{"formula": "ordered Zr0.2Ti0.8Se2", "sg": "P-3m1", "case": "at 4 GPa", "xc": "r2SCAN+D3(BJ)", "cell parameter a [Å]": 3.525, "c lattice constant [Å]": 28.71, "D_calc [g/cm³]": 5.763, "mean nearest-neighbor separation [Å]": 2.550, "shortest center-to-vertex distance in the Zr coordination polyhedron [Å]": 2.630, "first-shell Zr bond distance (max.) [Å]": 2.630}